Calculated properties

Formula  Case  Functional  Remark  d_NN(Pd–Se) at q = +1 [Å]  Distance of the Pd atom from the lattice site, charge +1 [Å]
ZnSe  Pd_Zn  DFT (r2SCAN)  this charge state isn't settled  2.50  0.06